First-principles data

At the rev-vdW-DF2 with HSE06 band edges level, an arsenic dopant on an oxygen site in monoclinic gallia (Wyckoff position 4i, 3-fold coordinated by Ga at 1.87 Å on average, Δμ_i = 0 for all elements (elemental references)) (remark: an unsure finite-size correction; not checked against measurements) shows a midgap formation energy of 5.73 eV and a favoured charge state with the Fermi energy at the middle of the band gap of 5 e. At the r2SCAN+rVV10 with HSE06 band edges level, a bromine dopant on a sulfur site in tungstenite (tungsten disulphide) (#194) (chemical potentials referenced to the elemental phases) (remark: not checked against measurements) shows a midgap formation energy of 1.93 eV and a favoured charge state with the Fermi energy at the middle of the band gap of 1 e. According to rev-vdW-DF2 with HSE06 band edges, a palladium dopant on a zirconium site in baddeleyite (zirconium oxide) (chemical potentials referenced to the elemental phases) (remark: not checked against measurements) has a midgap formation energy of 10.19 eV and a favoured charge state with the Fermi energy at the middle of the band gap of -2 e. According to r2SCAN+rVV10 with HSE06 band edges, a phosphorus dopant on a cadmium site in wurtzite cadmium(II) sulfide (#186) (chemical potentials referenced to the elemental phases) (remark: not checked against measurements) has a midgap formation energy of 2.93 eV and a favoured charge state with the Fermi energy at the middle of the band gap of 1 e. At the rev-vdW-DF2 with HSE06 band edges level, interstitial O in FeSi-type RuSi (P213) (with the pure elements as reservoirs) (remark: an unsure finite-size correction; a lower state may be missing; not checked against measurements) shows a midgap formation energy of 0.70 eV and a favoured charge state with the Fermi energy at the middle of the band gap of 0.00 e. According to HSE06, interstitial As in β-Si3N4 (P63/m) (with the pure elements as reservoirs) (remark: a lower state may be missing; not checked against measurements) has a midgap formation energy of 6.32 eV, a favoured charge state with the Fermi energy at the middle of the band gap of 0.00 e, a formation energy at the VBM for charge state +3 of 1.76 eV, a formation energy at the VBM for charge state +2 of 1.79 eV, a formation energy at the VBM for charge state +1 of 3.47 eV and a formation energy at the VBM for charge state 0 of 6.32 eV. At the rev-vdW-DF2 with HSE06 band edges level, a silicon dopant on a hafnium site in hafnium zirconate (#2) (ordered alloy, elemental reference states for all atomic chemical potentials) (remark: not checked against measurements) shows a midgap formation energy of 4.56 eV and a favoured charge state with the Fermi energy at the middle of the band gap of 0.00 e. At the rev-vdW-DF2 with HSE06 band edges level, Ga on Sc's site in cubic Sc2O3 (Ia-3) (on the 8a site with 6 O neighbours at a mean 2.12 Å, with the pure elements as reservoirs) (remark: a lower state may be missing; not checked against measurements) shows a midgap formation energy of 4.82 eV and a favoured charge state with the Fermi energy at the middle of the band gap of 0.00 e. At the rev-vdW-DF2 with HSE06 band edges level, a tantalum dopant on a germanium site in rutile germanium oxide (#136) (chemical potentials referenced to the elemental phases) (remark: not checked against measurements) shows a midgap formation energy of -3.71 eV and a favoured charge state with the Fermi energy at the middle of the band gap of 1 e. According to r2SCAN with HSE06 band edges, a germanium dopant on a cerium site in cubic cerium(IV) oxide (chemical potentials referenced to the elemental phases) (remark: not checked against measurements) has a midgap formation energy of 7.67 eV and a favoured charge state with the Fermi energy at the middle of the band gap of 0.00 e. According to HSE06, a scandium dopant on a carbon site in 4H-carborundum (#186) (Wyckoff site 2b, CN = 4 (Si), d_avg = 1.88 Å, elemental reservoirs) (remark: a lower state may be missing; a hybrid suits this metal reservoir poorly; not checked against measurements) has a midgap formation energy of 7.35 eV, a favoured charge state with the Fermi energy at the middle of the band gap of 1 e, a formation energy at the VBM for charge state +3 of 4.32 eV, a formation energy at the VBM for charge state +2 of 4.83 eV, a formation energy at the VBM for charge state +1 of 5.78 eV and a formation energy at the VBM for charge state 0 of 8.53 eV. At the HSE06 level, As on Ti's site in rutile TiO2 (P42/mnm) (with the pure elements as reservoirs) (remark: a hybrid suits this metal reservoir poorly; not checked against measurements) shows a midgap formation energy of 5.67 eV, a favoured charge state with the Fermi energy at the middle of the band gap of 1 e, a formation energy at the VBM for charge state +1 of 3.97 eV and a formation energy at the VBM for charge state -1 of 9.71 eV. According to r2SCAN with HSE06 band edges + a polaron self-interaction correction, a lithium dopant on a silicon site in sinoite (disilicon dinitride oxide) (chemical potentials referenced to the elemental phases) (remark: not checked against measurements) has a midgap formation energy of 5.51 eV and a favoured charge state with the Fermi energy at the middle of the band gap of -2 e. According to rev-vdW-DF2 with HSE06 band edges, a gadolinium dopant on a silicon site in silicon carbodiimide nitride (#41) (chemical potentials referenced to the elemental phases) (remark: not converged with the cell's size; the guest's 4f shell is frozen; not checked against measurements) has a midgap formation energy of 0.23 eV and a favoured charge state with the Fermi energy at the middle of the band gap of -1 e. According to rev-vdW-DF2 with HSE06 band edges, a gallium dopant on an aluminum site in YAG (yttrium aluminum garnet) (Wyckoff position 24d, 4 O neighbors, mean distance 1.77 Å, chemical potentials referenced to the elemental phases (Δμ_i = 0)) (remark: not checked against measurements) has a midgap formation energy of 2.95 eV and a favoured charge state with the Fermi energy at the middle of the band gap of 0.00 e. At the rev-vdW-DF2 with HSE06 band edges level, a bromine dopant on a tellurium site in α-germanium monotelluride (#160) (chemical potentials referenced to the elemental phases) (remark: not checked against measurements) shows a midgap formation energy of 0.09 eV and a favoured charge state with the Fermi energy at the middle of the band gap of 1 e.